{"compound": "wet-etch step in which H3PO4 in water breaks the Ge-O bond of Ge(OH)3-OSiH3 (cluster model of the oxide formed on SiGe)", "system": "1 explicit waters beyond the reactants, c(etchant) = 1 mol/L, associative", "method": "ωB97M-V/SMD//B3LYP-D4", "remark": "this method missed its lab check", "Gibbs energy of the product complex relative to the separated reactants (25 °C) [kJ/mol]": 18.1}
{"compound": "splitting of the silicon model compound SiH(SiH3)2-SiH3 at the Si-Si bond by the OH⁻ anion in water", "system": "6 additional explicit water molecules, 1 M etchant, associative mechanism", "method": "ωB97M-V/SMD//B3LYP-D4", "remark": "this method missed its lab check", "Gibbs energy of the product complex relative to the separated reactants (25 °C) [kJ/mol]": -61.2}
{"compound": "breaking of the Ta-O bond in a cluster model of Ta2O5, TaO(OH)2-OTaO(OH)2, on reaction with HF in the aqueous phase", "system": "1 M etchant, 6 more waters treated explicitly, bond from the metal to the incoming group forms first", "method": "r2SCAN-D4/SMD//B3LYP-D4", "remark": "this method missed its lab check; includes the metal's uptake of water; the metal may hold too few waters; forms with a further bridge, which can be much lower, were left out", "Gibbs energy of the product complex relative to the separated reactants (25 °C) [kJ/mol]": -102.9}
{"compound": "attack of HF2⁻ on SiF3-CH2Si(OH)3 (a cluster representing SiC or SiCO) with Si–C cleavage in water", "system": "3 additional explicit water molecules, 1 M etchant, associative mechanism", "method": "ωB97M-V/C-PCM//B3LYP-D4", "remark": "this method missed its lab check", "Gibbs energy of the product complex relative to the separated reactants (25 °C) [kJ/mol]": -141.2}
{"compound": "neutral aqueous hydrolysis of Si(OH)F2–OSiH3 (a cluster mimicking SiO2) at the Si–O bond", "system": "in neat water with 2 additional explicit waters, associative route", "method": "r2SCAN-D4/SMD//B3LYP-D4", "remark": "this method missed its lab check", "Gibbs energy of the product complex relative to the separated reactants (25 °C) [kJ/mol]": 10.0}
{"compound": "breaking of the Y-O bond by HCl(aq) in yttrium silicate modeled as the cluster Y(OH)2(H2O)-OSi(OH)3", "system": "microsolvated by 3 additional H2O, c(preassociated etchant) = 1 mol/L, entering ligand first adds to the metal center", "method": "LC-ωPBE-D3(BJ)/SMD//B3LYP-D4", "remark": "this method missed its lab check; includes the metal's uptake of water; the metal may hold too few waters; forms with a further bridge, which can be much lower, were left out", "Gibbs energy of the product complex relative to the separated reactants (25 °C) [kJ/mol]": -87.5}
{"compound": "the aqueous cleavage of the B-N bond of B(NH2)2-NHB(NH2)2 (a cluster model of boron nitride) by HF", "system": "3 further explicit waters, etchant at 1 mol/L, associative path", "method": "LC-ωPBE-D3(BJ)/SMD//B3LYP-D4", "remark": "this method missed its lab check", "Gibbs energy of the product complex relative to the separated reactants (25 °C) [kJ/mol]": -48.5}
{"compound": "breaking of the Si-Ge bond in a cluster model of SiGe, SiH2(GeH3)-GeH3, on reaction with F⁻ in the aqueous phase", "system": "2 additional explicit water molecules, 1 M etchant, associative mechanism", "method": "LC-ωPBE-D3(BJ)/SMD//B3LYP-D4", "remark": "this method missed its lab check", "Gibbs energy of the product complex relative to the separated reactants (25 °C) [kJ/mol]": -15.8}
{"compound": "the aqueous cleavage of the Al-P bond of AlCl2(H2O)-PH2 (a cluster model of AlP) by HCl", "system": "3 further explicit waters, etchant at 1 mol/L, its parts already together, a path on which the metal first binds the new group", "method": "LC-ωPBE-D3(BJ)/SMD//B3LYP-D4", "remark": "this method missed its lab check; includes the metal's uptake of water; the metal may hold too few waters", "Gibbs energy of the product complex relative to the separated reactants (25 °C) [kJ/mol]": -92.9}
{"compound": "aqueous-phase rupture of the Ti–N linkage in Ti(OH)3-NH2, a molecular model of surface-oxidised titanium nitride, by HF together with H3O⁺", "system": "microsolvated by 3 additional H2O, c(preassociated etchant) = 1 mol/L, entering ligand first adds to the metal center", "method": "r2SCAN-D4/SMD//B3LYP-D4", "remark": "this method missed its lab check; includes the metal's uptake of water; the metal may hold too few waters", "Gibbs energy of the product complex relative to the separated reactants (25 °C) [kJ/mol]": -104.8}
{"compound": "the aqueous cleavage of the Si-O bond of Si(OH)3-OAs(OH)2 (a cluster model of arsenic-doped oxide) by two HF", "system": "3 further explicit waters, etchant at 1 mol/L, its parts already together, associative path", "method": "ωB97M-V/SMD//B3LYP-D4", "remark": "this method missed its lab check", "Gibbs energy of the product complex relative to the separated reactants (25 °C) [kJ/mol]": 2.2}
{"compound": "breaking of the Si-O bond in a cluster model of SiO2, SiF3-OSiH3, on reaction with HF2⁻ in the aqueous phase", "system": "4 additional explicit water molecules, 1 M etchant, associative mechanism", "method": "LC-ωPBE-D3(BJ)/SMD//B3LYP-D4", "remark": "this method missed its lab check", "Gibbs energy of the product complex relative to the separated reactants (25 °C) [kJ/mol]": -39.4}
{"compound": "breaking of the Al-N bond in a cluster model of AlN, AlF2(H2O)-NHAl(OH)2(H2O), on reaction with HF2⁻ in the aqueous phase", "system": "1 M etchant, 3 more waters treated explicitly, bond from the metal to the incoming group forms first", "method": "ωB97M-V/C-PCM//B3LYP-D4", "remark": "this method missed its lab check; includes the metal's uptake of water; the metal may hold too few waters; forms with a further bridge, which can be much lower, were left out", "Gibbs energy of the product complex relative to the separated reactants (25 °C) [kJ/mol]": -104.5}
{"compound": "wet-chemical oxidation of the Si-Ge bond of the SiGe model cluster SiH2(OH)-GeH3 by AcOOH with HF in water", "system": "stepwise oxidation mechanism, with 3 additional explicit waters, etchant as a preformed complex at 1 M", "method": "PBE0-D3(BJ)/SMD//B3LYP-D4", "remark": "this method missed its lab check", "Gibbs energy of the product complex relative to the separated reactants (25 °C) [kJ/mol]": -432.8}
{"compound": "breaking of the Si-O bond in a cluster model of SiO2, Si(OSiH3)(OH)2-OSiH3, on reaction with H3PO4 in the aqueous phase", "system": "6 additional explicit water molecules, 1 M etchant, associative mechanism", "method": "LC-ωPBE-D3(BJ)/SMD//B3LYP-D4", "remark": "this method missed its lab check", "Gibbs energy of the product complex relative to the separated reactants (25 °C) [kJ/mol]": 30.4}
{"compound": "Si-Si bond cleavage in SiH2(SiH3)-SiH3 (a cluster model of silicon) by F⁻ in aqueous solution", "system": "6 additional explicit water molecules, 1 M etchant, associative mechanism", "method": "ωB97M-V/SMD//B3LYP-D4", "remark": "this method missed its lab check", "Gibbs energy of the product complex relative to the separated reactants (25 °C) [kJ/mol]": -39.9}
{"compound": "breaking of the Ti-O bond in a cluster model of TiO2, Ti(OH)3-OTi(OH)3, on reaction with HF2⁻ in the aqueous phase", "system": "1 M etchant, 2 more waters treated explicitly, bond from the metal to the incoming group forms first", "method": "ωB97M-V/SMD//B3LYP-D4", "remark": "this method missed its lab check; includes the metal's uptake of water; the metal may hold too few waters; forms with a further bridge, which can be much lower, were left out", "Gibbs energy of the product complex relative to the separated reactants (25 °C) [kJ/mol]": -30.3}
{"compound": "aqueous cleavage of the In-O bond of [In(OH)3-OSi(OH)3]⁻ (a cluster model of a silicate of In) by H2O2 (keeping its O-O bond)", "system": "1 M etchant, 3 more waters treated explicitly, bond from the metal to the incoming group forms first", "method": "ωB97M-V/SMD//B3LYP-D4", "remark": "this method missed its lab check; includes the metal's uptake of water; the metal may hold too few waters; forms with a further bridge, which can be much lower, were left out", "Gibbs energy of the product complex relative to the separated reactants (25 °C) [kJ/mol]": 5.2}
{"compound": "Nb–N bond scission by H3PO4(aq) in the NbO(OH)2-NHNbO(OH)2 cluster model of an oxidized Nb nitride surface", "system": "1 M etchant, 3 more waters treated explicitly, bond from the metal to the incoming group forms first", "method": "r2SCAN-D4/SMD//B3LYP-D4", "remark": "this method missed its lab check; includes the metal's uptake of water; the metal may hold too few waters; forms with a further bridge, which can be much lower, were left out", "Gibbs energy of the product complex relative to the separated reactants (25 °C) [kJ/mol]": -156.6}
{"compound": "F⁻ etching of the B–N bond of B(NH2)2–NHB(NH2)2 in water, a cluster representation of boron nitride", "system": "3 additional explicit water molecules, 1 M etchant, associative mechanism", "method": "r2SCAN-D4/SMD//B3LYP-D4", "remark": "this method missed its lab check", "Gibbs energy of the product complex relative to the separated reactants (25 °C) [kJ/mol]": 40.7}
{"compound": "the aqueous cleavage of the Si-O bond of Si(C(CH3)3)(OH)2-OSiH3 (a cluster model of a low-k film or a silane's monolayer) by H3PO4", "system": "3 further explicit waters, etchant at 1 mol/L, associative path", "method": "r2SCAN-D4/SMD//B3LYP-D4", "remark": "this method missed its lab check", "Gibbs energy of the product complex relative to the separated reactants (25 °C) [kJ/mol]": 18.6}
{"compound": "the aqueous cleavage of the Si-N bond of SiF3-N(SiH3)2 (a cluster model of silicon nitride) by H3PO4", "system": "4 further explicit waters, etchant at 1 mol/L, associative path", "method": "PBE0-D3(BJ)/SMD//B3LYP-D4", "remark": "this method missed its lab check", "Gibbs energy of the product complex relative to the separated reactants (25 °C) [kJ/mol]": -10.4}
{"compound": "aqueous cleavage of the Si-O bond of SiF-O at a corner of the prism Si6O9, on the edge between its two triangles, whose other corners bear H (a cluster model of SiO2) by acid hydrolysis with H3O⁺", "system": "3 additional explicit water molecules, 1 M etchant, associative mechanism", "method": "LC-ωPBE-D3(BJ)/SMD//B3LYP-D4", "remark": "this method missed its lab check; probably too high, as the hydronium must stay beside the bond", "Gibbs energy of the product complex relative to the separated reactants (25 °C) [kJ/mol]": 43.2}
{"compound": "aqueous cleavage of the Si-O bond of Si(OH)3-OB(OH)3⁻ (a cluster model of borosilicate glass) by two HF", "system": "3 additional explicit water molecules, 1 M preassociated etchant, associative pathway", "method": "ωB97M-V/SMD//B3LYP-D4", "remark": "this method missed its lab check", "Gibbs energy of the product complex relative to the separated reactants (25 °C) [kJ/mol]": -19.7}